First-principles data

- Sc2HfAlN in P4/mmm: MS2 ΔEf -1.02 eV per atom
- ordered MgS0.5Te0.5 in R3m: DFT-PBEsol ΔEf -1.07 eV per atom
- HfZr3CN2 in Imm2: hybrid DFT (HSE06) (remark: doubtful: it includes the strain energy of another functional's geometry) ΔEf -1.36 eV per atom
- TaZrC in P31m: DFT (r2SCAN) ΔEf -0.62 eV per atom
- BeAg2SnTeSe3 in P1: hybrid DFT (HSE06) ΔEf -0.43 eV per atom
- HfPdCu4 in F-43m: SOGGA11 ΔEf -0.29 eV per atom
- PtPdSi in F-43m: SCAN ΔEf -0.83 eV per atom
- CaRh3GaGe in P-6m2: DFT (r2SCAN) ΔEf -0.73 eV per atom